alpha-aluminum fluoride, Cl_i
functional: r²SCAN
shortest Cl–F bond length, q = +2: 1.83 Å
shortest Cl–F bond length, q = +1: 1.88 Å
shortest Cl–F bond length, q = 0: 2.27 Å

rutile MgF2 [P42/mnm], Cl on F's site
functional: r²SCAN
shortest Cl–F bond length, q = +2: 1.65 Å
displacement of Cl from the lattice site in charge state +2: 0.86 Å
shortest Cl–Mg bond length, q = +1: 2.35 Å
displacement of Cl from the lattice site in charge state +1: 0.09 Å